Calculated properties

PBEsol gives Fe7 Nb4 Sn1 (space group P-3m1) a formation energy of -0.1 eV per atom. r2SCAN predicts that C2 Fe4 Ge1 Lu2 Si1 (space group Cm) has a net magnetic moment of 0.2 μB per atom. PBEsol+DMFT at 600 K, paramagnetic gives Cl12 Ni2 Ru1 Zr1 (space group P312) (double counting: following, kelvin: 600) a paramagnet's largest lasting local moment along one axis by DMFT of 1.90 μB and a largest instantaneous local moment along one axis by DMFT of 2.13 μB. PBEsol+DMFT at 600 K with a fixed double counting, paramagnetic gives O1 Ru1 Zr3 (space group Cmcm) a paramagnet's gap by DMFT of 0.0 eV, a mass enhancement by DMFT of 1.03, an electronic heat capacity coefficient γ by DMFT, per formula unit of 6.2 mJ/(mol K²), an instantaneous local moment by DMFT of 1.5 μB and a lasting local moment by DMFT of 0.06 μB. r2SCAN gives Li2 Mn2 Na2 P2 S1 (space group I4mm) a formation energy of -1.0 eV per atom. r2SCAN predicts that Cu3 In1 O6 (space group C2/m) (remark: the magnetic order is undecided) has a largest atomic moment of 0.62 μB, a magnetisation of 0.14 T, a size of the spin polarisation at Fermi level of 42 % and a lead of parallel spins over the best other order of -22 meV per magnetic atom. r2SCAN+U predicts that Ca4 Ni1 O5 (space group Pmma) (remark: the magnetic order is undecided) has a largest atomic moment of 1.70 μB, a magnetisation of 0.00 T and a lead of parallel spins over the best other order of -7 meV per magnetic atom. r2SCAN+U predicts that Cu2 O3 V1 (space group P2_1) (remark: the magnetic order is undecided) has a net magnetic moment of 0.2 μB per atom. PBEsol gives Ti3OsIr (space group P4mm) a calculated band gap of 0.0 eV. r2SCAN gives In1 N3 W1 (space group R3m) a formation energy of 0.0 eV per atom. r2SCAN gives Ag2SeO2 (space group R-3m) a calculated least direct gap of 1.75 eV. r2SCAN predicts that F1 O3 Sr1 V1 (space group P-62m) has a volume of 15 Å³ per atom.